Calculated properties

[r2SCAN meta-GGA] orthorhombic intermetallic LaPd₄Ga (Cmmm): lattice constant a = 5.606 Å, lattice constant b = 8.752 Å, lattice constant c = 4.447 Å, density = 9.655 g/cm³, mean distance to the nearest neighbour = 2.671 Å
[r2SCAN meta-GGA] TiTaIrCo5 (Pmm2): lattice constant a = 3.633 Å, lattice constant b = 3.636 Å, lattice constant c = 7.252 Å, density = 12.41 g/cm³, mean distance to the nearest neighbour = 2.531 Å
[r²SCAN+D3(BJ)] triclinic C₄H₅BrN₂O (P1̄), at 2 GPa: lattice constant a = 6.207 Å, lattice constant b = 6.782 Å, lattice constant c = 6.818 Å, density = 2.345 g/cm³, mean distance to the nearest neighbour = 1.225 Å, shortest distance from H to its first shell of neighbours = 1.006 Å
[rev-vdW-DF2] monoclinic RhSeSO₈ (Cm), at 2 GPa: lattice constant a = 9.239 Å, lattice constant b = 6.481 Å, lattice constant c = 4.696 Å, density = 4.116 g/cm³, mean distance to the nearest neighbour = 1.623 Å, shortest distance from O to its first shell of neighbours = 1.425 Å
[rVV10] C6H4N2S4 (P21/c) (remark: doubtful): lattice constant a = 5.648 Å, lattice constant c = 11.77 Å
[r2SCAN meta-GGA] rhombohedral ordered PbS₀.₂Te₀.₈ (R3̄m): lattice constant a = 4.541 Å, lattice constant c = 55.54 Å, density = 7.929 g/cm³, mean distance to the nearest neighbour = 3.190 Å
[r2SCAN meta-GGA] orthorhombic intermetallic Mg₃Pt₃Zn₂ (Immm), +1% biaxial strain in the (001) plane: lattice constant a = 3.669 Å, lattice constant b = 4.100 Å, lattice constant c = 16.28 Å, density = 10.70 g/cm³, mean distance to the nearest neighbour = 2.688 Å, shortest distance from Mg to its first shell of neighbours = 2.729 Å
[HSE06 hybrid DFT] rhombohedral CsBrF₆ (cesium hexafluorobromate) (R3̄m), -3% uniaxial strain along [0001]: lattice constant a = 5.915 Å, lattice constant c = 15.56 Å, density = 3.452 g/cm³, mean distance to the nearest neighbour = 2.046 Å, shortest distance from Cs to its first shell of neighbours = 3.330 Å, longest distance from Cs to its first shell of neighbours = 3.330 Å
[DFT (PBEsol)] tetragonal intermetallic Sr₂Zn₇Al (P4̄m2) (remark: doubtful: the k-mesh, or the interpolation on it, may be too coarse): lattice constant a = 4.292 Å, lattice constant c = 10.64 Å
[DFT (PBEsol)] orthorhombic HgGeSe (Pmn2₁), +3.6% biaxial strain in the (001) plane: lattice constant a = 3.879 Å, lattice constant b = 7.365 Å, density = 7.375 g/cm³, mean distance to the nearest neighbour = 2.765 Å, longest distance from Ge to its first shell of neighbours = 3.088 Å
[r2SCAN meta-GGA] La3MnAlS7 (P63), no spin: lattice constant a = 10.11 Å, lattice constant c = 6.045 Å, density = 4.491 g/cm³, mean distance to the nearest neighbour = 2.449 Å; vs observed: La3MnAlS7 (P63): a = 10.224, c = 6.02 Å
[DFT (PBEsol)] orthorhombic intermetallic TaCo₅ (Cmmm), spins ferromagnetic: lattice constant a = 3.551 Å, lattice constant b = 10.71 Å, lattice constant c = 3.545 Å, density = 11.72 g/cm³, mean distance to the nearest neighbour = 2.433 Å